## Ge interstitial in a-ZrO<sub>2</sub>, charge +3, mean over cells' lowest sites
r2SCAN meta-GGA results
remark: this method missed its lab check; a learned potential made the glass; charge or spin leaves the guest in some cells
shortest interatomic distance from Ge: 1.79 angstrom